* YScInN₃ (yttrium scandium indium nitride) in Imm2, (010) surface plane, 9.5 Å thick film: GGA-PBE ionization potential (IP) 3.88 eV
* Lu4S5O in C2, (100) surface, 9.8 Å film: r²SCAN ionization potential (IP) 5.84 eV